First-principles data

| formula | symmetry | theory | result |
|---|---|---|---|
| Hf6RhAl2 | P-62m | r2SCAN | Fermi-level DOS including spin-orbit effects 0.89 per eV per atom; cohesion energy calculated with SO coupling 5.85 eV/atom |
| Y6AuBi2 | P-62m | r²SCAN+rVV10 | formation energy per atom -0.76 eV/atom |